CaFe11O16 (P-4m2)
functional: HSE06
calculated band gap: 1.19 eV

Ti2N2BrCl (Pc, no. 7)
functional: r2SCAN+rVV10
calculated band gap: 2.25 eV

Rh3Ru4Sc9 (Pm-3m, no. 221)
functional: r²SCAN
calculated band gap: 0.00 eV

Bi2TlBr7 (P-1, no. 2)
functional: HSEsol
calculated band gap: 3.37 eV

Nb2Co6Ba8O23 (P-3m1, no. 164)
functional: r2SCAN+U
calculated band gap: 1.18 eV

TmNaCs2O3 (C2/m, no. 12)
functional: HSE06
remark: 4f levels left out
calculated band gap: 4.12 eV

Hg4CsCl5 (Immm, no. 71)
functional: HSE06
calculated band gap: 3.06 eV

Y2MnCo2 (Immm)
functional: r²SCAN
calculated band gap: 0.00 eV

ordered Hg0.5Cd0.5Se (P-4m2, no. 115)
functional: HSE06
calculated band gap: 0.64 eV

geikielite (TiMgO3)
functional: HSE06
calculated band gap: 5.32 eV
experiment: band gap = 3.7 eV (geikielite)

ZnF2 (P3_221, no. 154)
functional: PBE0
calculated band gap: 7.26 eV
experiment: ZnF2 (P42/mnm): band gap = 7.0 eV

Y2CaK2S5 (R3m, no. 160)
functional: HSE06
calculated band gap: 2.38 eV